Computed values

With LAK on r2SCAN geometries, we obtain for an O atom (bonded to 2 In and 2 Ga at 1.93 to 2.22 Å) in amorphous In-Ga oxide (In:Ga = 2:1) (defect-free, quenched sample 3) (remark: such values missed their lab check; a learned potential made the glass) a NQCC C_Q for ¹⁷O of -2.18 MHz.
With r2SCAN, we obtain for an O atom (bonded to 1 In and 2 Ga; 3.29 Å from the defect) at an O vacancy (charge +2; the missing O was bonded to 1 In and 2 Ga; nearest metals Ga at 2.1 Å, Ga at 2.3 Å, In at 2.4 Å, Ga at 3.1 Å and Ga at 3.2 Å) in amorphous InGaO_x (In/Ga = 1/5) (remark: such values missed their lab check; a learned potential made the glass; includes a lasting rearrangement of the glass) a NQCC C_Q for ¹⁷O of 5.26 MHz and an electric-field-gradient (EFG) asymmetry η of 0.69.
Calculations on an O atom (bonded to 3 In and 1 Zn; 3.96 Å from the defect) at interstitial H (charge +1; as a hydroxyl; nearest metals In at 2.6 Å, In at 2.6 Å, In at 2.8 Å, Zn at 2.9 Å and Zn at 3.1 Å) in amorphous InZnO_x (In/Zn = 1/1) with LAK on r2SCAN geometries (remark: such values missed their lab check; a learned potential made the glass) yield a NQCC C_Q for ¹⁷O of 2.50 MHz.
Calculations on an O atom (bonded to 3 Zn; to 4 Zn without the defect; 2.36 Å from the defect) at an O vacancy (charge +2; the missing O was bonded to 4 Zn; nearest metals Zn at 2.1 Å, Zn at 2.6 Å, Zn at 2.7 Å, Zn at 2.8 Å and Zn at 3.4 Å) in amorphous GaZnO_x (Ga/Zn = 1/5) with HSE06 on r2SCAN geometries (remark: such values missed their lab check; a learned potential made the glass) yield a NQCC C_Q for ¹⁷O of 3.02 MHz.
Calculations on an O atom (bonded to 3 Ga at 1.82 to 1.99 Å) in amorphous InGaO_x (In/Ga = 1/2) (defect-free, quenched sample 4) with LAK on r2SCAN geometries (remark: such values missed their lab check; a learned potential made the glass) yield a NQCC C_Q for ¹⁷O of 4.96 MHz.
With LAK on r2SCAN geometries, we obtain for an O atom (bonded to 3 Ga; 2.60 Å from the defect) at an O vacancy with one H 3.0 Å away (charge -1; as H on metal; the missing O was bonded to 2 Ga and 2 Zn; the metals nearest to the vacant site are Ga at 1.1 Å, Ga at 1.7 Å, Zn at 2.5 Å, Ga at 3.2 Å and Zn at 3.4 Å) in amorphous GaZnO_x (Ga/Zn = 2/1) (remark: such values missed their lab check; a learned potential made the glass; metals trap two of the electrons; includes a lasting rearrangement of the glass) a NQCC C_Q for ¹⁷O of 4.93 MHz.
Calculations on an O atom (bonded to 1 In, 1 Ga and 1 Zn; 3.71 Å from the defect) at an O vacancy holding two H (charge +2; as one H on metal and a hydroxyl; the missing O was bonded to 1 In, 2 Ga and 1 Zn; nearest metals Ga at 1.7 Å, Zn at 2.0 Å, In at 2.2 Å, Ga at 2.9 Å and In at 3.8 Å) in amorphous In-Ga-Zn oxide (In:Ga:Zn = 2:1:1) with HSE06 on r2SCAN geometries (remark: such values missed their lab check; a learned potential made the glass) yield a NQCC C_Q for ¹⁷O of 5.22 MHz.
With r2SCAN with semicore states, we obtain for an O atom (bonded to 2 Ga and 2 Zn at 1.88 to 2.06 Å) in amorphous GaZnO_x (Ga/Zn = 1/1) (defect-free, quenched sample 3) (remark: such values missed their lab check; a learned potential made the glass; the sign means little, as η is near 1) a NQCC C_Q for ¹⁷O of 3.15 MHz.
Calculations on an O atom (bonded to 4 In; 2.91 Å from the defect) at an O vacancy with one H 2.1 Å away (charge -1; as H on metal; the missing O was bonded to 3 In; the metals nearest to the vacant site are In at 1.6 Å, In at 1.8 Å, In at 2.1 Å, In at 3.6 Å and In at 3.8 Å) in glassy In<sub>2</sub>O<sub>3</sub> with HSE06 on r2SCAN geometries (remark: such values missed their lab check; a learned potential made the glass; it may ionize in a larger cell; metals trap two of the electrons, and in HSE06 such forms are almost never as stable as charge +1) yield a NQCC C_Q for ¹⁷O of 2.63 MHz.
Calculations on an O atom (bonded to 1 In, 1 Ga and 1 Zn; 3.72 Å from the defect) at an O vacancy holding one H (charge -1; as H on metal; the missing O was bonded to 2 In and 1 Ga; nearest metals Ga at 2.0 Å, In at 2.4 Å, In at 2.4 Å, Zn at 3.1 Å and Ga at 3.1 Å) in amorphous In-Ga-Zn-O (In:Ga:Zn = 2:1:3) with LAK on r2SCAN geometries (remark: such values missed their lab check; a learned potential made the glass; it may ionize in a larger cell; metals trap two of the electrons, and in HSE06 such forms are almost never as stable as charge +1; includes a lasting rearrangement of the glass) yield a NQCC C_Q for ¹⁷O of 4.23 MHz.
With r2SCAN, we obtain for an O atom (bonded to 3 Ga; 2.56 Å from the defect) (the lower in coupling of 2 such) at an O vacancy holding one H (charge +1; as H on metal; the missing O was bonded to 3 Ga; nearest metals Ga at 1.7 Å, Ga at 2.1 Å, Ga at 2.3 Å, Ga at 3.3 Å and Ga at 3.3 Å) in glassy Ga<sub>2</sub>O<sub>3</sub> (remark: such values missed their lab check; a learned potential made the glass) a NQCC C_Q for ¹⁷O of 5.26 MHz and an electric-field-gradient (EFG) asymmetry η of 0.39.
With LAK on r2SCAN geometries, we obtain for an O atom (bonded to 2 In, 1 Ga and 1 Zn at 1.85 to 2.15 Å) in amorphous In-Ga-Zn-O (In:Ga:Zn = 1:4:1) (defect-free, quenched sample 3) (remark: such values missed their lab check; a learned potential made the glass) a NQCC C_Q for ¹⁷O of -1.62 MHz.
Calculations on an O atom (bonded to 2 In, 1 Ga and 1 Zn; 2.94 Å from the defect) at interstitial H (charge +1; as a hydroxyl; nearest metals In at 2.5 Å, In at 2.6 Å, In at 2.7 Å, Ga at 2.7 Å and Zn at 3.0 Å) in amorphous In-Ga-Zn-O (In:Ga:Zn = 5:1:6) with r2SCAN (remark: such values missed their lab check; a learned potential made the glass; the sign means little, as η is near 1) yield a NQCC C_Q for ¹⁷O of 2.75 MHz and an electric-field-gradient (EFG) asymmetry η of 0.98.
With r2SCAN, we obtain for an O atom (bonded to 2 In and 1 Ga; 2.84 Å from the defect) at an O vacancy with one H 2.7 Å away (charge -1; as H on metal; the missing O was bonded to 2 In and 1 Ga; the metals nearest to the vacant site are In at 1.5 Å, Ga at 1.7 Å, In at 2.9 Å, Zn at 3.2 Å and In at 3.3 Å) in amorphous In-Ga-Zn-O (In:Ga:Zn = 3:1:1) (remark: such values missed their lab check; a learned potential made the glass; metals trap two of the electrons, and in HSE06 such forms are almost never as stable as charge +1; includes a lasting rearrangement of the glass) a NQCC C_Q for ¹⁷O of 5.95 MHz and an electric-field-gradient (EFG) asymmetry η of 0.28.
Calculations on an O atom (bonded to 3 In and 1 Zn; 3.42 Å from the defect) at interstitial H (charge -1; as H on metal; nearest metals Zn at 1.7 Å, In at 1.9 Å, Zn at 2.8 Å, Zn at 3.0 Å and Zn at 3.4 Å) in amorphous InZnO_x (In/Zn = 2/1) with LAK on r2SCAN geometries (remark: such values missed their lab check; a learned potential made the glass; usually not the lowest form at this charge; includes a lasting rearrangement of the glass; the sign means little, as η is near 1) yield a NQCC C_Q for ¹⁷O of 2.50 MHz.
With LAK on r2SCAN geometries, we obtain for an O atom (bonded to 2 In and 2 Ga at 1.91 to 2.38 Å) in amorphous In-Ga-Zn-O (In:Ga:Zn = 2:1:2) (defect-free, quenched sample 7) (remark: such values missed their lab check; a learned potential made the glass) a NQCC C_Q for ¹⁷O of 2.97 MHz.